Simulation summary

Cl-terminated Si(100)-(2×1) (one Cl per dimer atom), one impact of a neutral 50 eV Ar atom, incident at 75° from the normal, on a line that passes 1.52 Å from Cl 1.9 Å above the top and 0.90 Å from Cl 1.9 Å above the top, slab at 0 K, at the moment of the greatest force on the projectile / r²SCAN molecular dynamics (remark: one trajectory, not a mean) / force felt by the impacting particle: 17.5 eV/Å / r_NN(projectile–Cl): 1.85 angstrom / projectile depth d below the host's uppermost atom (d < 0 above it): -3.44 angstrom / projectile KE: 43.18 eV
bare (100) face of W, one impact of a neutral 15 eV He atom, incident along the normal, on a line that passes 1.41 Å from W at the top and 1.74 Å from W at the top, slab at 0 K, at the moment of the greatest force on the projectile / r²SCAN molecular dynamics (remark: one trajectory, not a mean) / force felt by the impacting particle: 43.2 eV/Å / r_NN(projectile–W): 1.17 angstrom / projectile depth d below the host's uppermost atom (d < 0 above it): 0.55 angstrom / projectile KE: 0.17 eV